formula	case	method	remark	result
a-In–Ga–Zn–O with cation ratio In:Ga:Zn = 5:1:3	Zn atom (bonded to 4 O; 3.53 Å from the defect) at an O vacancy holding one H (charge +1; as H on metal; the missing O was bonded to 1 Ga and 2 Zn; nearest metals Ga at 1.9 Å, Zn at 2.0 Å, Zn at 2.3 Å, In at 3.0 Å and Ga at 3.4 Å)	LAK on r2SCAN geometries	such values missed their lab check; a learned potential made the glass	quadrupole coupling C_Q of ⁶⁷Zn 41.0 MHz
SiHCH$_{3}$ surface species on a TaSi$_{2}$(10$\bar{1}$2) slab with silicon termination	-	optB88-vdW//rev-vdW-DF2	the same calculation in rev-vdW-DF2 missed its lab check; the surface itself rearranges	formation energy (against CH4(g), SiH4(g) and H2(g)) -0.71 eV
aqueous cleavage of the Si-N bond of Si(NHSiH3)3-NH2 (a cluster model of silicon nitride) by water (helped by acetic acid)	with 3 extra explicit water molecules and 1 M etchant, via an associative route	ωB97M-V/C-PCM//B3LYP-D4	this method missed its lab check; the change with temperature is unreliable; ωB97M-V's Si-N barriers are far below those from measured etch rates	log10 of the Eyring rate per bond in s⁻¹ (80 °C, 1 mol/L of etchant) 3.9
SiBr$_{2}$Cl$_{2}$* → SiBr$_{2}$Cl* + Cl* on the Si/Ti-terminated C54-TiSi$_{2}$(131) surface (lattice parameters a < b < c)	-	RPBE//rev-vdW-DF2	it probably has a faster way to split	energy of the transition state relative to the gas-phase reactant 0.23 eV